Calculated properties

Crystal  Symmetry  Functional  Average QTAIM charge of Na [e]  Average QTAIM charge of Ce [e]  Average QTAIM charge of Se [e]
NaCeSe4  No. 125  r2SCAN+rVV10  0.86  1.77  -0.66